First-principles data

compound; system; functional; remark; E_f (q = +1) [eV]; E_f (q = 0) [eV]
near-interfacial C_i defect in the Al2O3-on-4H-SiC(0001) structure; 5.4 Å into the 4H-SiC from interface 2, the C face, (000-1), of 4H-SiC against Al2O3, bonded to 1 C + 2 Si at charge +2, bonded to 4 Si at charge -2, Fermi level at the VBM of 4H-SiC, against graphite; HISS; "one site in one model; not checked against measurements"; 4.51; 6.28